Computed values

With PET-MAD-S 1.6 (machine-learned potential), we obtain for trigonal Mg₆Pd₂Zn (P3̄m1) an arithmetic mean of the Voigt and Reuss shear moduli of 24.42 GPa, a Young's modulus (Voigt–Reuss–Hill average) of 64.66 GPa, a c11 of 116.6 GPa, a c12 of 49.61 GPa, a c13 of 24.64 GPa and a c33 of 120.9 GPa.